{"formula": "Hg3Ni2Te2F6", "sg": "No. 164", "xc": "r²SCAN", "magnetic moment per atom [μB/atom]": 0.31}